DFT results

ordered Mg0.5Hg0.5O in C2/c, #15 by r²SCAN → electric field gradient (EFG) Vzz at mercury nuclei -68.7 ×10²¹ V/m², Hg quadrupolar asymmetry parameter ηQ 0.05
rubidium bismuth mercury fluoride (RbBiHgF6) in P312, #149 by r²SCAN → electric field gradient (EFG) Vzz at mercury nuclei 10.5 ×10²¹ V/m², Hg quadrupolar asymmetry parameter ηQ 0.00, absolute value of the nuclear quadrupole coupling constant of mercury 98.0 MHz, highest Hg NQR frequency 49.0 MHz
BiScTe3 in R3m by r2SCAN+SOC (remark: The undoped crystal's own electrons and holes change the coefficient by 10 μV/K or more up to 10¹⁹ per cm³ at 300 K, up to 10¹⁹ at 600 K and up to 10²⁰ at 900 K, and the second set's often at heavier doping and lower temperature too. Those values hang on the gap, and on giving electrons and holes the same relaxation time. r2SCAN usually makes a gap too narrow. HSE06 gives these bands a gap of 0.02 eV) → intrinsic Seebeck coefficient at room temperature -1 uV/K
Pt2TaGa intermetallic in P4/mmm, #123 by r²SCAN → electric field gradient (EFG) Vzz at platinum nuclei 2.24 ×10²¹ V/m², Pt quadrupolar asymmetry parameter ηQ 0.00, electric field gradient (EFG) Vzz at tantalum nuclei 3.34 ×10²¹ V/m², absolute value of the nuclear quadrupole coupling constant of tantalum 256 MHz, highest Ta NQR frequency 54.9 MHz